Computed values

## dhcp Al, (0001)-oriented surface, 11.8 Å film
SCAN results
WF: 4.06 eV
observed: Al (Fm-3m): work function 4.26 eV